α-cristobalite SiO2(101) with 4.9 single silanols per nm², band of the C-H stretch of CH bonded to two C and Ir (4 modes per cell) at the reacting site after the step O-H* + Ir(MeCp)(chd) → O-Ir(chd)* + MeCpH (chd = 1,3-cyclohexadiene), 1.6 nm² cell | PBEsol (remark: not checked against measurements; the product may have lower forms) | I$_{IR}$ per cell (E ⊥ surface) 4.4 km/mol